Formula  Case  Method  Remark  Shortest bond from adsorbate Ru to surface Ru [Å]  d(C_ads–Ru_surf), shortest [Å]  d(O_ads–Ru_surf), shortest [Å]  Length of the longest Ru-C bond within the adsorbed species [Å]  Length of the longest C-C bond within the adsorbed species [Å]  Length of the longest C-O bond within the adsorbed species [Å]
Ru(chd)(CO)3 adsorbed on Ru(10-15) precovered with 11.8 H per nm²  1.69 nm² cell, chd: 1,3-cyclohexadiene  rev-vdW-DF2  an adsorbed state may be short-lived  2.71  2.01  2.18  2.29  1.53  1.32